First-principles data

Task: estimate the MN15 result for As incorporated on the S sublattice in Li2PbSnS2Se2 in C2 (1 out of 8).
Answer: theoretical E_LUMO − E_HOMO 2.549 eV, total magnetization of the cell 1 μ_B and largest atomic spin magnetic moment 0.365 μ_B

Task: estimate the DFT-PBEsol result for In3P2As in Pm.
Answer: theoretical E_LUMO − E_HOMO 0.199 eV

Q: What does DFT-HSE06 give for Co substituting for Zr in ZrS3 in P21/m (1 in 8)?
A: The theoretical E_LUMO − E_HOMO is 0.452 eV, the total magnetization of the cell is 1 μ_B and the largest atomic spin magnetic moment is 2.142 μ_B.

Q: What does SOGGA give for a neutral Ga monovacancy (site 3 of 4) in Ga4Al2BP7 in R3m (simulation box of 56 atoms)?
A: The theoretical E_LUMO − E_HOMO is 0.000 eV.

Q: What does DFT-HSE06 give for S incorporated on the O sublattice (6-fold site) in K3NO3 in I4cm (1 out of 12)?
A: The theoretical E_LUMO − E_HOMO is 1.644 eV.

Q: What does DFT (LDA) give for Co substituting for Bi (next to 6 Te) in Bi3Te2S in P-3m1 (1 in 18)?
A: The theoretical E_LUMO − E_HOMO is 0.000 eV.

Q: What does rVV10 give for Bi incorporated on the Mo sublattice (next to 5 S and 1 Te) in ordered W0.5Mo0.5S1.75Te0.25 in Pm (1 out of 4)?
A: The theoretical E_LUMO − E_HOMO is 0.000 eV.

Task: estimate the r2SCAN+D3(BJ)-ATM result for Br incorporated on the Se sublattice (site 3 of 4) in ordered InTe0.375Se0.5S0.125 in P3m1 (1 out of 12) (remark: doubtful: the moment doesn't fit the electron count, so bands are partly filled on this k-mesh).
Answer: theoretical E_LUMO − E_HOMO 0.000 eV

Q: What does GFN1-xTB (tight binding) give for P incorporated on the Si sublattice (site 3 of 4) in Ge5Si2 in Cm (1 out of 12)?
A: The theoretical E_LUMO − E_HOMO is 0.000 eV.

Q: What does r2SCAN+D3(BJ) give for Hf2Zr2VS10 in P3m1?
A: The theoretical E_LUMO − E_HOMO is 0.000 eV.

Task: estimate the DFT-PBEsol result for a neutral Te-on-S antisite in Pb2SnS2Te in P-3m1 (simulation box of 24 atoms).
Answer: theoretical E_LUMO − E_HOMO 0.094 eV

Q: What does DFT-HSE06 give for Eu incorporated on the La sublattice (6-fold site) in La3NbO7 in Pnma (1 out of 12)?
A: The theoretical E_LUMO − E_HOMO is 3.333 eV, the total magnetization of the cell is 6 μ_B and the largest atomic spin magnetic moment is 5.983 μ_B.

Q: What does DFT-HSE06 give for a neutral Rb monovacancy (4-fold site) in Rb3NiO2 in P4_12_12 (simulation box of 24 atoms)?
A: The theoretical E_LUMO − E_HOMO is 0.536 eV, the total magnetization of the cell is 5 μ_B and the largest atomic spin magnetic moment is 1.449 μ_B.

Task: estimate the mBEEF result for Al incorporated on the Si sublattice in SrSi2-type BaSi2 (1 out of 32).
Answer: theoretical E_LUMO − E_HOMO 0.000 eV

Task: estimate the DFT-HSE06 result for a neutral Sn-on-Te antisite (site 1 of 4) in Pb2SnSeTe2 in P1 (24-atom cell).
Answer: theoretical E_LUMO − E_HOMO 0.000 eV

Task: estimate the DFT-HSE06 result for a neutral Zr monovacancy in ordered Zr0.5Ti0.5SiSe in P4mm (simulation box of 48 atoms).
Answer: theoretical E_LUMO − E_HOMO 0.000 eV

Q: What does GW (G0W0@r2SCAN) give for As incorporated on the Te sublattice (site 2 of 2) in ordered BaSe0.25Te0.75 in Pmmm (1 out of 12)?
A: The theoretical E_LUMO − E_HOMO is 1.081 eV.

Q: What does PBEsol0 give for neutral interstitial He in MgMnCo3O8 in C2 (simulation box of 26 atoms)?
A: The theoretical E_LUMO − E_HOMO is 2.891 eV, the total magnetization of the cell is 8 μ_B and the largest atomic spin magnetic moment is 2.984 μ_B.

Task: estimate the revPBE0 result for N incorporated on the S sublattice (site 2 of 3) in Li3PS4 in Pmn2_1 (1 out of 16).
Answer: theoretical E_LUMO − E_HOMO 2.346 eV, total magnetization of the cell 1 μ_B and largest atomic spin magnetic moment 0.520 μ_B

Q: What does DFT-HSE06 give for In incorporated on the Zn sublattice in wurtzite-stannite Cu2ZnSnS4 (1 out of 4)?
A: The theoretical E_LUMO − E_HOMO is 0.000 eV.

Q: What does DFT-HSE06 give for Ni substituting for Ga in Ga2SiO5 in Cmcm (25% Ni)?
A: The theoretical E_LUMO − E_HOMO is 1.900 eV, the total magnetization of the cell is 1 μ_B and the largest atomic spin magnetic moment is 0.875 μ_B.

Q: What does optB86b-vdW give for Te incorporated on the S sublattice in stannite Cu2HgGeS4 in I-42m (1 out of 16)?
A: The theoretical E_LUMO − E_HOMO is 0.025 eV.

Q: What does DFT-PBEsol give for W incorporated on the Ti sublattice in ordered Hf0.5Ti0.5Zn in P4/mmm (1 out of 8)?
A: The theoretical E_LUMO − E_HOMO is 0.000 eV.

Q: What does DFT-PBEsol give for vanadium incorporated on the Sn sublattice in Ag2FeSnSe4 in Pmn2_1 (1 out of 4)?
A: The theoretical E_LUMO − E_HOMO is 0.000 eV.